DFT results

ordered PbSe₀.₅Te₀.₅ in #12, Se_Pb⁰ (site 1 of 2), 36-atom simulation cell, with respect to the elemental phases by DFT-PBEsol (remark: doubtful) -> formation energy E_f 1.7 eV
Sr₂LuBiO₆ in #12, Srᵢ⁰, 30-atom simulation cell, with respect to the elemental phases by DFT-PBEsol -> formation energy E_f 0.9 eV
TiNbZn₂ in #123, Hᵢ⁰, 32-atom simulation cell, with respect to the elemental phases by DFT-HSE06 (remark: doubtful: it includes the strain energy of another functional's geometry) -> formation energy E_f -0.5 eV
Y₂TiNbSi₂ in #115, v_Ti⁰, 24-atom simulation cell, with respect to the elemental phases by DFT-HSE06 (remark: doubtful: it includes the strain energy of another functional's geometry) -> formation energy E_f 3.2 eV
Ag5In3 in P3m1, neutral Ag vacancy (site 1 of 5), 32-atom cell, Ag-rich by DFT-PBEsol -> formation energy E_f 0.6 eV
Mg₁₄MnGa in #187, Mn_Mg⁰ (next to 2 Ga and 10 Mg), 48-atom simulation cell, with respect to the elemental phases by DFT-PBEsol -> formation energy E_f 1.0 eV
SrSiV2O8 in P-3, neutral O vacancy (3-fold site), 36-atom cell, from the pure elements by DFT-PBEsol -> formation energy E_f 4.9 eV
USn3 in P4/mmm, neutral Sn vacancy (site 2 of 2), 32-atom cell, U-rich by PET-OMat-S (machine-learned potential) -> formation energy E_f 0.5 eV
Ge8S3Se4Te in Pm, neutral S vacancy (site 3 of 3), 32-atom cell, from the pure elements by DFT-HSE06 (remark: doubtful: it includes the strain energy of another functional's geometry) -> formation energy E_f 2.3 eV
VPt₂S₄Te₂ in #2, Va_Pt⁰, 36-atom simulation cell, with respect to the elemental phases by rVV10 -> formation energy E_f 2.5 eV
K2H6SnO6 in R-3, neutral H vacancy, 60-atom cell, from the pure elements by DFT-PBEsol (remark: doubtful: the cell isn't fully relaxed) -> formation energy E_f 3.2 eV
Th₂NAsO in #156, v_N⁰, 30-atom simulation cell, with respect to the elemental phases by DFT-PBEsol -> formation energy E_f 3.6 eV